We ran r²SCAN on HSE06 geometries on Co on Hf's site in HfSiO4 (I41/amd) (charge -2, spin 3/2, about Cs symmetry, nucleus: Hf with 8 O at 2.04 to 2.33 Å, 3.5 Å from the atom with the most spin) (remark: hardly checked against measurements for such a metal; the isotropic part lacks core polarization) and found that its Hf-177 isotropic HFCC is -0.99 MHz and its ¹⁷⁷Hf dipolar HFC A_dip (A∥ = A_iso + 2A_dip) is 0.08 MHz. We ran HSE06 hybrid DFT on C on O's site next to a vacancy of O in HfZrO4 (Pc) (polar orthorhombic phase, Hf and Zr in alternate (001) planes, charge -1, spin 1/2, on the O site with 1 Hf and 2 Zr at a mean 2.11 Å and the O site with 2 Hf and 2 Zr at a mean 2.19 Å, about C1 symmetry, nucleus: Hf with 6 O at 2.09 to 2.29 Å and 1 C at 2.15 Å, 6.35 Å from the atom with the most spin) (remark: this charge is never the stable one; the isotropic part lacks core polarization) and found that its Hf-177 isotropic HFCC is 40.7 MHz and its ¹⁷⁷Hf dipolar HFC A_dip (A∥ = A_iso + 2A_dip) is 1.44 MHz. We ran PBEsol on HSE06 geometries on N_{O}–F_{O} in o-hafnia (Pca2_1) (charge +1, spin 1/2, on the O site with 3 Hf at a mean 2.10 Å and the O site with 3 Hf at a mean 2.10 Å, about C1 symmetry, nucleus: Hf with 5 O at 2.03 to 2.20 Å, 1 N at 2.16 Å and 1 F at 2.34 Å, 2.16 Å from the atom with the most spin) (remark: the electron may be partly the host's own; the isotropic part lacks core polarization) and found that its Hf-177 isotropic HFCC is -13.7 MHz and its ¹⁷⁷Hf dipolar HFC A_dip (A∥ = A_iso + 2A_dip) is -0.62 MHz. When v_{Al}–Hf_{Al} in θ-aluminum oxide (C2/m) (charge 0, spin 1, on the Al site with 4 O at a mean 1.77 Å and the Al site with 4 O at a mean 1.77 Å, about Cs symmetry, nucleus: Hf with 6 O at 1.83 to 2.28 Å, part of the defect, 3.36 Å from the atom with the most spin) is calculated with PBEsol on HSE06 geometries (remark: the ground state is unsure; the isotropic part lacks core polarization), the Hf-177 isotropic HFCC is -1.08 MHz and the ¹⁷⁷Hf dipolar HFC A_dip (A∥ = A_iso + 2A_dip) is 0.10 MHz. We ran PBEsol on HSE06 geometries on Hf on Zr's site next to interstitial O in monoclinic ZrO2 (P21/c) (charge +1, spin 1/2, about C1 symmetry, nucleus: Hf with 8 O at 2.04 to 2.81 Å, part of the defect, 2.81 Å from the atom with the most spin) (remark: this charge is never the stable one; the isotropic part lacks core polarization) and found that its Hf-177 isotropic HFCC is 6.62 MHz and its ¹⁷⁷Hf dipolar HFC A_dip (A∥ = A_iso + 2A_dip) is 2.64 MHz. When H_{i}–Hf_{Y} in cubic yttria (charge -1, spin 1/2, on the Y site with 6 O at a mean 2.28 Å, about C1 symmetry, nucleus: Hf with 6 O at 2.06 to 2.14 Å, part of the defect, 3.52 Å from the atom with the most spin) is calculated with DD-PBE0 on HSE06 geometries (remark: hardly checked against measurements for such a metal; the isotropic part lacks core polarization), the Hf-177 isotropic HFCC is 13.1 MHz and the ¹⁷⁷Hf dipolar HFC A_dip (A∥ = A_iso + 2A_dip) is 0.21 MHz. We ran DD-PBE0 on HSE06 geometries on Zn_{In}–Hf_{In} in bixbyite indium(III) oxide (charge +1, spin 1/2, on the In site with 6 O at a mean 2.19 Å and the In site with 6 O at a mean 2.19 Å, about C1 symmetry, nucleus: Hf with 6 O at 2.04 to 2.20 Å, part of the defect, 5.07 Å from the atom with the most spin) (remark: a lower, rearranged state exists; the isotropic part lacks core polarization) and found that its Hf-177 isotropic HFCC is -0.31 MHz and its ¹⁷⁷Hf dipolar HFC A_dip (A∥ = A_iso + 2A_dip) is 0.05 MHz. We ran PBEsol on HSE06 geometries on Hf_{Al}–Hf_{Al} in aluminum nitride (charge -1, spin 1/2, about Cs symmetry, nucleus: Hf with 5 N at 2.04 to 2.93 Å, part of the defect and with the most spin, mean of 2 alike) (remark: hardly checked against measurements for such a metal; the orbital term is left out, and may be large; the isotropic part lacks core polarization) and found that its Hf-177 isotropic HFCC is 10.4 MHz and its ¹⁷⁷Hf dipolar HFC A_dip (A∥ = A_iso + 2A_dip) is -7.52 MHz.